formula, space group, theory, remark, total magnetic moment per atom [Bohr magnetons per atom]
Zn3Cs2O4, C2/c, r²SCAN+rVV10, -, 0.00
MgCoSi, P4/nmm, r2SCAN, -, 0.00
NiAg2O2, C2/m, r2SCAN, the magnetic order is undecided, 0.19
NaHf4P5, R-3m, r2SCAN, -, 0.00
inverse perovskite InLa3N, -, PBE, -, 0.00
Al5Ru3La4, Amm2, r2SCAN, -, 0.00
Ag2BrCl, P4/mmm, r²SCAN+rVV10, -, 0.00
ZrSiTe (zirconium silicon telluride), Cmcm, PBE, -, 0.00